r2SCAN run on zircon-type samarium vanadate finished: electrons per atom (filled shells, Sm 5d) = 1.1, band centre from the valence band top (filled shells, Sm 5d) = -2.48 eV, electrons per atom (filled shells, V 3d) = 2.9, band centre from the valence band top (filled shells, V 3d) = -2.91 eV, electrons per atom (filled shells, O 2p) = 4.8, band centre from the valence band top (filled shells, O 2p) = -1.83 eV